Calculated properties

compound & space group & case & method & remark & result \\
\hline
trigonal Sc$_{3}$Pt$_{2}$ & #164 & - & hybrid DFT (HSE06) & - & D(E) averaged from about 0.2 eV below to about 0.2 eV above E$_{F}$ 0.452 states/eV per atom; Voigt–Reuss–Hill shear modulus 47.30 GPa; Young's modulus (Voigt–Reuss–Hill average) 125.0 GPa; stiffness matrix element C11 173.1 GPa; stiffness matrix element C12 83.55 GPa; stiffness matrix element C13 90.37 GPa \\
ZnAlAsTe & R3m & - & DFT-PBEsol & - & K$_{0}$ 60 GPa \\
RbLiCd3O4 & Cm & -0.5% uniaxial strain along [010] & DFT-PBEsol & - & ΔE vs. the undeformed cell 0.085 meV per atom; σ (uniaxial, tension positive) -0.350 GPa \\
orthorhombic Mg$_{2}$PdGa$_{3}$ & #25 & - & DFT (r2SCAN) & doubtful & D(E) averaged from about 0.2 eV below to about 0.2 eV above E$_{F}$ 0.256 states/eV per atom \\
MgHfCoGa & F-43m & on the lattice of MgHfRhGa & revTPSS & - & D(E) averaged from about 0.2 eV below to about 0.2 eV above E$_{F}$ 0.603 states/eV per atom; average band velocity magnitude at E$_{F}$ 3.412 10⁵ m/s; DOS spin polarization near E$_{F}$ -44.47 %; maximum local spin moment 1.067 Bohr magnetons \\
monoclinic CdGe$_{2}$I$_{6}$ & #12 & - & r2SCAN+rVV10 & - & cell volume per atom 36 Å³/atom \\
InAsS3 & C2/m & on the lattice of InSbS3 & optB88-vdW & - & theoretical band gap E$_{g}$ 1.0 eV \\
AgZrRuRh & F-43m & on the lattice of MgZrRuRh & r2SCAN-L & - & D(E) averaged from about 0.2 eV below to about 0.2 eV above E$_{F}$ 1.088 states/eV per atom; average band velocity magnitude at E$_{F}$ 2.615 10⁵ m/s \\
orthorhombic TaHfMo$_{2}$P$_{4}$ & #25 & - & DFT-PBEsol & - & Θ$_{D}$ (elastic) 495.8 K \\
monoclinic MgWS$_{4}$ & #15 & - & rVV10 & doubtful & hole conductivity effective mass (directional harmonic mean) 0.422 m0 \\
tetragonal Y$_{2}$RuMg & #123 & - & DFT (r2SCAN) & - & formation energy per atom -0.3 eV/atom \\
cubic NbVMo$_{2}$ & #225 & - & DFT-PBEsol & - & lowest Γ-point phonon frequency excluding acoustic modes (imaginary reported as negative) 206.8 cm⁻¹; λ 0.307; mean free path l$_{e}$ of conduction electrons at 300 K 12.34 nm \\